At the r2SCAN with HSE06 band edges level, the v_Y defect in Y2O4 (C2/m, No. 12) (reservoirs: phases into which the host would decompose) (remark: further charges may be stable) shows a defect formation energy with E_F halfway between the VBM and CBM of 0.48 eV. According to r2SCAN+rVV10 with HSE06 band edges, La on Ca's site in SrCaSe2 (P4/nmm) (in the growth that favours it most) (remark: further charges may be stable) has a defect formation energy with E_F halfway between the VBM and CBM of -0.84 eV. According to r2SCAN with HSE06 band edges, the H_i defect in Na3BP2 (P21/c, No. 14) (growth conditions most conducive to defect formation) has a defect formation energy with E_F halfway between the VBM and CBM of 1.10 eV. According to r2SCAN with HSE06 band edges, interstitial H in MgMo3S4 (P-1) (in the growth that favours it most) has a defect formation energy with E_F halfway between the VBM and CBM of 1.52 eV.